## diamond cubic Si (Fd-3m), interstitial Re, charge 0, spin 1/2, about D2 symmetry, nucleus: Si with 4 Si at 2.32 to 2.39 Å and 1 Re at 2.45 Å, 2.45 Å from the atom with the most spin, mean of 4 alike
PBEsol on HSE06 geometries results
remark: not a gapped ground state in this method; sensitive to the k-mesh; the isotropic part lacks core polarization
A_iso(²⁹Si): -5.72 MHz
axial spin-dipolar term b of the ²⁹Si A-tensor (A∥ = a_iso + 2b): -5.63 MHz